First-principles data

Crystal & Symmetry & System & Functional & Remark & Result \\
\hline
MnMoTeO6 & P21212 & (001) facet, terminated by 2 O over Mo & r2SCAN+U+rVV10 & - & local magnetic moment of the topmost Mn atoms 4.20 Bohr magnetons \\
triclinic WO3 & P-1 & S incorporated on the O sublattice, site 2i at 0.22 0.03 1.01 & HSE06 hybrid DFT & further charges may be stable & E(2+/4+) - E_VBM 2.35 eV; E_CBM - E(2+/4+) 0.62 eV; E(0/2+) - E_VBM 2.47 eV; E_CBM - E(0/2+) 0.50 eV \\
Li2CdSiS4 & Pmn21 & (010) facet, terminated by Li2S2 over S & r2SCAN meta-GGA & - & outward relaxation of surface Li atoms relative to the slab center -0.28 angstrom; outward relaxation of surface S atoms relative to the slab center 0.09 angstrom \\
CuAu-ordered Ga0.5Al0.5As & - & neutral As vacancy defect, As-rich & r2SCAN meta-GGA & - & defect formation energy without geometry optimisation 4.48 eV \\
BaZnAl & Cmcm & - & r2SCAN+rVV10 & - & exfoliation energy 27.0 meV/Å^2; exfoliation energy per atom 83 meV atom⁻¹; exfoliation energy for a more favorable stacking order 33.0 meV/Å^2; monolayer density of states at the Fermi level 0.62 per eV per atom; monolayer work function 2.39 eV \\
SnPO3F & P21/c & In incorporated on the Sn sublattice & r2SCAN+rVV10 with HSE06 band edges & - & E(0/1+) - E_VBM 1.37 eV; donor ionization energy (0/1+) 3.08 eV; acceptor ionization energy (1-/0) 1.90 eV; E_CBM - E(1-/0) 2.55 eV \\
orthorhombic GeS2 & - & Al incorporated on the Ge sublattice, site 8a at 0 0 0 & r2SCAN+rVV10 with HSE06 band edges & - & acceptor ionization energy (1-/0) 1.09 eV; E_CBM - E(1-/0) 2.44 eV \\
PuPS4 & P-1 & - & r2SCAN+rVV10 & - & V/N 24 Å^3/atom \\
Ca5Ir3O12 & P-62m & dilute Al solute & r2SCAN meta-GGA & it replaces Ir & enthalpy of solution at saturation 0.64 eV; ΔV -3.2 Å³ per solute atom \\
Ag2MgInF7 weberite & - & (013) facet, terminated by 3 F over Ag3In, from the bulk band edges & HSE06 hybrid DFT & - & IP 7.5 eV \\
PbSb2O6-type CaSb2O6 & P-31m & neutral Ca vacancy, Ca-rich & r2SCAN meta-GGA & - & defect formation energy without geometry optimisation 13.21 eV; change in total magnetic moment 2 Bohr magnetons \\
AgMg2InSe4 & Cm & (110) facet, terminated by Se over Mg, from the bulk band edges & r2SCAN+rVV10 & - & conduction band minimum below the vacuum level 4.5 eV \\